First-principles data

DFT-r2SCAN run on PtPd₃Zr₂Si₄ [C222] finished: mean interatomic distance between palladium and its 4 nearest neighbouring atoms = 2.424 Å